## NiGeS3 (C2/m, #12)
r2SCAN+rVV10 results
electron density of states mass: 1.3 m_e
effective density of conduction states at 300 K: 3.8e+19 per cm³
distance to the next conduction band: 0.11 eV
hole mass: 2.4 m_e
hole density of states mass: 3.2 m_e
effective density of valence states at 300 K: 1.5e+20 per cm³

## Ba2UPuS6 (P21/c, #14)
r2SCAN+rVV10 results
calculated least direct gap: 0.36 eV
calculated band gap with spin-orbit coupling: 0.12 eV

## LaPtCu (P63/mmc)
r²SCAN results
wavelength (dip in reflectance): 710 nm
reflectance (dip in reflectance): 43 %

## Ag2TeSe2S (Cc, #9)
r2SCAN+rVV10 results
elastic constant (C44): 14.2 GPa
elastic constant (C55): 9.7 GPa
elastic constant (C66): 13.6 GPa
elastic constant (C15): 5.0 GPa
elastic constant (C25): 12.2 GPa
elastic constant (C35): 13.1 GPa

## C12H10N2O4S (P-1, #2)
r2SCAN+SOC results
valence spin splitting: 0.00 meV
valence spin splitting coefficient α: 0.00 eV Å
conduction spin splitting: 0.00 meV
conduction spin splitting coefficient α: 0.00 eV Å

## Mg3WO6 (P21/c, #14)
r2SCAN shifted to the HSE06 gap results
refractive index at 589 nm (at 3° from c): 2.07
refractive index at 589 nm (along b): 2.11
refractive index at 589 nm (nearly perpendicular to the bc plane): 2.15

## V3W6Mo (P-1)
r²SCAN results
states at the Fermi level: 0.45 per eV per atom

## Hf2AlGe (P21/m, #11)
r²SCAN results
states at the Fermi level per eV per atom of its element (Hf 5d): 0.74
states at the Fermi level per eV per atom of its element (Al 3p): 0.12
states at the Fermi level per eV per atom of its element (Ge 4s): 0.005
states at the Fermi level per eV per atom of its element (Ge 4p): 0.066

## RbPuGeSe3 (P21/m, #11)
r2SCAN+rVV10 results
mean Bader charge (Rb): 0.81 e
mean Bader charge (Pu): 1.72 e
mean Bader charge (Ge): 0.57 e
mean Bader charge (Se): -1.03 e

## NiPtSnO6 (P42nm)
r2SCAN+U results
largest spin moment within a sphere: 1.58 μB
best other order less best altermagnet: -21 meV per magnetic atom

## La14Co3Au6 (P3m1, #156)
r²SCAN results
energy of formation: -0.46 eV/atom

## Cs3PdAu2Br9 (P-3m1)
r2SCAN+rVV10 results
reflectance (450 nm): 14 %
reflectance (550 nm): 11 %
reflectance (633 nm): 32 %
reflectance (650 nm): 37 %

## LuAl3C3 (P63/mmc)
r²SCAN results
bulk modulus: 173 GPa

## La2GeWO8 (I-4, #82)
r²SCAN results
remark: elastically unstable
elastic constant (C16): -58.1 GPa

## Sr3HfV2O9 (C2)
r2SCAN+U results
electron mass (along b): 0.67 m_e
electron mass (at 21° from [101]): 2.1 m_e

## RbTa(AsO4)2 (C2/m)
r2SCAN shifted to the HSE06 gap results
onset of direct absorption at 1 per μm: 5.02 eV
calculated onset above band gap: 0.23 eV
onset of direct absorption at 10 per μm: 5.78 eV
direct absorption at 589 nm: 0.00 per μm
efficiency of an ideal solar cell 0.5 μm thick by direct absorption: 0.0 %